DFT results

crystal & case & method & remark & result \\
\hline
AlN & Pt$_{Al}$ center, charge +1, spin 1, about C3v symmetry, nucleus: Al with 4 N at 1.87 to 1.91 Å, 2.99 Å from the atom with the most spin, mean of 3 alike & PBEsol on HSE06 geometries & - & net spin on the atom (in its Voronoi cell) 0.003 electrons \\
the product complex of the gas-phase silylation RhCl3 + SiHCl3 → Rh(SiCl3)Cl2 + HCl & singlet & PBE0-D3(BJ)//ωB97X-D3(BJ) & not checked against measurements; a ground state's spin is unsure & enthalpy at 298 K relative to the separated reactants -157.7 kJ/mol \\
reaction Al(Me-amd)Cl2* → AlCl2* + Me-amd* on Al/Cu-terminated η2-CuAl(001) (axes b < c < a) & Me-amd: N,N'-dimethylacetamidinate & r²SCAN+rVV10//rev-vdW-DF2 & this method puts whole depositions too far uphill & reaction energy (each species adsorbed separately) -0.02 eV \\
aqueous Si(OH)3-SiH2F & before any attack on the bond shown by the dash & ωB97M-V/SMD//B3LYP-D4 & - & Si-Si Wiberg bond order (bond to the leaving group) 0.87; intrinsic atomic orbital charge on the central Si 1.54 e; intrinsic atomic orbital charge on the leaving Si 0.83 e; HOMO energy -10.159 eV; LUMO energy (may be a diffuse state) 0.676 eV \\
sinoite (Si$_{2}$N$_{2}$O) & Ni$_{Si}$ center, charge -2, spin 1, about C1 symmetry, nucleus: N with 2 Si at 1.65 Å and 1 Ni at 1.95 Å, 1.95 Å from the atom with the most spin, mean of 2 alike & HSE & - & isotropic ¹⁴N hyperfine coupling a 11.3 MHz; axial ¹⁴N hyperfine coupling b (A∥ = a + 2b) 1.61 MHz; quadrupole coupling eQVzz/h of ¹⁴N -1.46 MHz; field-gradient asymmetry η 0.49; net spin on the atom (in its Voronoi cell) 0.056 electrons; net s spin on the atom (in its PAW sphere) 0.008 electrons \\
single Ag adatom at an A step (with a square microfacet) of Zn(0001) & - & transition-state theory on r²SCAN+rVV10 & this method missed its lab check on barriers; the prefactor is assumed, and may be tenfold off; only a scale, as the barrier is under 3 kT & rate per path of descending the step by exchange (25 °C) 5e+11 s⁻¹; rate per path of descending the step by exchange (100 °C) 6.1e+11 s⁻¹; rate per path of descending the step by exchange (250 °C) 7.6e+11 s⁻¹; rate per path of descending the step by exchange (400 °C) 8.6e+11 s⁻¹ \\
amorphous HfO$_{2}$ with a surface OH density of 6.7 nm⁻² & C atom (in C4H13HfN2O; bonded to 3 H and N; one of 4 alike) of the adsorbed product of the step O-Hf(NMe2)3* + H2O → O-Hf(NMe2)2(OH)* + HNMe2 (earlier: Hf(NMe2)4 binds at O-H and loses NMe2 as HNMe2), adsorbed at a surface density of 0.84 × 10¹⁴ per cm² & r²SCAN on r²SCAN+rVV10 geometries & one small patch, and a learned potential made the glass; the product may have lower forms & Bader charge of C (ground state) 0.27 e; Bader charge of C (with the core hole, counting its charge) -0.78 e; adsorbate's gain of Bader electrons with the core hole (which overstates the charge transfer) 0.12; range of the initial-state C 1s shifts over the like atoms (highest less lowest) 0.15 eV \\
ML TiOI$_{2}$ (structure type: NbOI$_{2}$) & in a form with the cell's two metals shifted opposite ways, on its own relaxed lattice & r²SCAN+rVV10 & not checked against measurements & energy relative to the polar form 4.13 meV per 8-atom cell \\
amorphous gallium zinc oxide with an atomic Ga:Zn ratio of 1:2 & O atom (neighbours Zn at 1.90 Å (which has 4 O), Ga at 1.97 Å (5 O), Zn at 2.02 Å (4 O), Zn at 2.24 Å (4 O)), quenched structure 2, no defects, broadening of 1 eV, energy axis shifted so the ZnO peak matches experiment & LAK with a full core hole on r²SCAN geometries & such values missed their lab check; a learned potential made the glass & onset of the O K-edge absorption (where the cross-section reaches 0.25 Mb) 532.12 eV; centroid of the O K-edge absorption (over 528 to 548 eV) 538.35 eV; peak energy of the O K-edge absorption (1st of 4 peaks) 533.7 eV; peak energy of the O K-edge absorption (2nd of 4 peaks) 537.7 eV; peak energy of the O K-edge absorption (3rd of 4 peaks) 541.8 eV; peak energy of the O K-edge absorption (4th of 4 peaks) 545.9 eV \\
initially bare Nb(110), after adsorbing 26.1 H per nm² & 0.92 nm² cell & r²SCAN+rVV10 & - & number of broken back bonds in the cell 0 \\
the transition state of the gas-phase ligand exchange MoCp2Cl2 + AlH3 → MoHCpCl2 + AlH2Cp & triplet path, step 2 of 2 & ωB97X-D3(BJ) & - & Mo-C distance (bond that the reaction breaks) 2.77 Å; Mo-C Mayer bond order (bond that the reaction breaks) 0.38; Al-H distance (bond that the reaction breaks) 1.80 Å; Al-H Mayer bond order (bond that the reaction breaks) 0.32; Mo-H distance (bond that the reaction forms) 1.74 Å; Mo-H Mayer bond order (bond that the reaction forms) 0.59 \\
amorphous Ga-Zn oxide (Ga:Zn = 5:1) & O atom (neighbours Ga at 1.82 Å (which has 4 O), Ga at 1.84 Å (3 O), Ga at 1.88 Å (5 O); 2.59 Å from the defect) at an O vacancy holding two H (charge 0; as two H on metals; the missing O was bonded to 3 Ga; nearest metals Ga at 1.7 Å, Ga at 1.9 Å, Ga at 2.3 Å, Ga at 3.3 Å and Ga at 3.4 Å) & r²SCAN & such values missed their lab check; a learned potential made the glass & quadrupole coupling C_Q of ¹⁷O 5.01 MHz; field-gradient asymmetry η 0.82 \\
α-cristobalite SiO$_{2}$(101) slab bearing 4.9 single silanols (≡Si-OH) per square nanometer of surface & band of the Si-O stretch of O bonded to Hf and Si (mixed with the Hf-O stretch of O bonded to Hf and Si; one mode per cell) at the reacting site after the step O-Hf(NEtMe)(OH)2* + H2O → O-Hf(OH)3* + HNEtMe (earlier: Hf(NEtMe)4 binds at O-H and loses NEtMe as HNEtMe, then H2O replaces the grafted group's NEtMe with OH, releasing HNEtMe (twice)), 1.6 nm² per periodic cell & r²SCAN+rVV10 & such values missed their lab check in r2SCAN+rVV10; the product may have lower forms & harmonic wavenumber 1050 cm-1; harmonic wavenumber with D in place of H 1046 cm-1 \\
Zn and Si co-doped wurtzite GaN (8.33% and 8.33% of cation sites, respectively) & (0001)-oriented film at -2% epitaxial strain, biaxial, one Ga$_{40}$Zn$_{4}$Si$_{4}$N$_{48}$ special quasirandom structure, uniform switching through the hexagonal layered (h-BN-type) phase & DFT-LDA & not checked against measurements & switching barrier 648.8 meV per formula unit; energy of the reversed state relative to the start, with the dopants left in place 0.8 meV per formula unit; spontaneous polarization (half the charge switched along c) 146.9 μC/cm² \\
reaction 3 HfI4(g) + 9/2 N2H4(g) → Hf3N4(s) + 3/2 N2(g) + 2 NH3(g) + 12 HI(g) & - & optB88-vdW//rev-vdW-DF2 & this method missed its lab check, putting depositions too far uphill & electronic reaction energy 0.38 eV; reaction free energy with each gas at 1 bar (200 °C) -6.09 eV; reaction free energy with each gas at 1 bar (300 °C) -7.05 eV; reaction free energy with each gas at 1 bar (400 °C) -8.02 eV \\
amorphous InGaZnO4 with 6.9 OH per nm² & band of the O-H stretch of hydrogen-bonded OH bonded to Ga and In (one mode per cell) at the reacting site after the step O-AlCl2* + H2O → O-AlCl(OH)* + HCl (earlier: AlCl3 monomer binds at O-H and loses Cl as HCl), 1.2 nm² cell & rev-vdW-DF2 & such values missed their lab check in r2SCAN+rVV10; one small patch, and a learned potential made the glass; the product may have lower forms & harmonic wavenumber 3107 cm-1 \\
gas-phase ligand exchange Ga(CH3)3 + Si(CH3)3(N(CH3)2) → Ga(N(CH3)2)(CH3)2 + Si(CH3)4 & - & ωB97M-V//ωB97X-D3(BJ) & not checked against measurements & reaction enthalpy at 298 K -9.1 kJ/mol; Gibbs energy of reaction at 100 °C and 1 bar 0.9 kJ/mol; Gibbs energy of reaction at 200 °C and 1 bar 2.8 kJ/mol; Gibbs energy of reaction at 300 °C and 1 bar 4.6 kJ/mol; Gibbs energy of reaction at 400 °C and 1 bar 6.2 kJ/mol \\
amorphous indium gallium oxide with an atomic In:Ga ratio of 2:1 & In atom (bonded to 6 O; 3.64 Å from the defect) at an O vacancy with one H 2.6 Å away (charge -1; as H on metal; the missing O was bonded to 3 In and 1 Ga; the metals nearest to the vacant site are In at 1.7 Å, Ga at 2.2 Å, In at 2.2 Å, Ga at 2.5 Å and Ga at 3.5 Å) & LAK on r²SCAN geometries & such values missed their lab check, which had only other elements; a learned potential made the glass; metals trap two of the electrons, and in HSE06 such forms are almost never as stable as charge +1 & quadrupole coupling C_Q of ¹¹⁵In -79 MHz \\
amorphous In-Zn oxide (In:Zn = 1:3) & O atom (neighbours Zn at 1.91 Å (which has 4 O), Zn at 1.93 Å (4 O), In at 2.08 Å (4 O); 2.58 Å from the defect) at an O vacancy holding two H (charge 0; as two H on metals; the missing O was bonded to 3 In and 1 Zn; nearest metals In at 1.7 Å, Zn at 2.3 Å, In at 2.4 Å, In at 2.7 Å and In at 3.6 Å) & r²SCAN ΔSCF & not checked against measurements; a learned potential made the glass & core-level O 1s binding-energy shift (relative to its element's mean in the defect-free film) -0.99 eV \\
Si–O bond cleavage in water of the SiON model cluster Si(NH$_{2}$)$_{2}$(OH)–OSiH$_{3}$ by OH⁻ accompanied by N(CH$_{3}$)$_{4}$⁺ & associative mechanism, 3 additional explicit waters, preformed etchant complex at 1 mol/L & PBE0-D3(BJ)/SMD//B3LYP-D4 & this method missed its lab check & Gibbs energy barrier at 25 °C (largest rise from the reactants or any minimum reached first) 55.0 kJ/mol; log10 of the Eyring rate per bond in s⁻¹ (25 °C, 1 mol/L of preassociated etchant) 3.1 \\
a-InGaZnO (In:Ga:Zn = 3:2:1) & In atom (bonded to 6 O at 2.09 to 2.36 Å), non-defective cell, melt-quench realization 4 & LAK on r²SCAN geometries & such values missed their lab check, which had only other elements; a learned potential made the glass & quadrupole coupling C_Q of ¹¹⁵In 316 MHz \\
the reaction Al(CH3)2Cl* → Al(CH3)Cl* + CH3* on Al/Sc-terminated Al3Sc(111) precovered with 3.0 (Cp) per nm² & 2.03 nm² cell & optB88-vdW//rev-vdW-DF2 & the same calculation in rev-vdW-DF2 missed its lab check on clean surfaces' barriers; the surface itself rearranges; may include a further rebuilding of the surface & activation barrier from the adsorbed reactant 0.96 eV \\
dissociation of NbF$_{5}$* into NbF$_{4}$* and F* on the Si-terminated NbSi$_{2}$(10$\bar{1}$2) surface precovered with 13.7 Si atoms/nm² & slab cell with a surface area of 1.53 nm² & r²SCAN+rVV10//rev-vdW-DF2 & the same calculation in rev-vdW-DF2 missed its lab check on clean surfaces' barriers; a ligand has nearly left the adsorbed molecule; the layer has a lower arrangement that the search missed & activation barrier from the adsorbed reactant 0.03 eV \\
a 3-atom Cu cluster on bare InP(110) & lowest form found, unreacted with the surface & rev-vdW-DF2 & the same calculation in r2SCAN+rVV10 missed its lab check; an atom lies within the surface; may include a change of the surface itself; includes the cost of raising sunken adatoms to the surface; includes a change of depth between the clusters; the intact adatom is only metastable; rests on an intact structure that is metastable against reacting with the surface; a cluster reacted with the surface in this method; the flat form isn't level & energy to detach one atom as an isolated adatom 0.36 eV \\